Simulation summary

1. WGe2 (No. 139), (100) surface, 8.3 Å film: PET-OMAD-S (machine-learned potential) surface energy 2.12 J/m²
2. ZnTe (No. 216), (110) surface, 10.9 Å film: DFT-PBEsol (remark: doubtful: it includes the strain energy of another functional's geometry) surface energy 0.34 J/m² [measured: surface energy = 0.56 J/m² ((110) face, fracture energy, fracture experiments)]